Simulation summary

an N dangling bond (backed by two Ga and one Al) with added F near the interface of Si3N4 on the polar faces of Al0.25Ga0.75N (1.1 Å into the Al0.25Ga0.75N from interface 2, the N face, (000-1), of Al0.25Ga0.75N against Si3N4) was studied in HSE (remark: one site in one model; a metastable level; a lower structure may be missing; the carrier is trapped on other atoms nearby; this method missed its lab check), where its ε(+1/0) − E_VBM, Al0.25Ga0.75N equals 1.35 eV. Within HSE, an Al vacancy near the interface of SiO2 on polar Al0.25Ga0.75N surfaces (d = 5.8 Å from interface 1 on the Al0.25Ga0.75N side, metal-polar Al0.25Ga0.75N (0001) contacting SiO2, 4×N coordination) (remark: one site in one model; the defect moves or rebonds away from this site; not converged with the cell's size; an unsure charge correction; this method missed its lab check) is found to have an ε(+4/+3) − E_VBM, Al0.25Ga0.75N of 0.31 eV, a depth of the (+4/+3) level below the Al0.25Ga0.75N conduction band minimum of 3.41 eV, a (+4/+3) charge transition level above the a-SiO2 VBM of 1.20 eV, a (+4/+3) charge transition level below the CBM of amorphous SiO2 of 6.27 eV, an ε(+3/0) − E_VBM, Al0.25Ga0.75N of 1.23 eV and a depth of the (+3/0) level below the Al0.25Ga0.75N conduction band minimum of 2.49 eV.